formula & space group & case & functional & remark & hole mass (harmonic mean over directions) [m_e] \\
\hline
Sn2ZnO3 & Pmn2_1 & 2D sheet, 1 ML & DFT-LDA & doubtful & 2.042 \\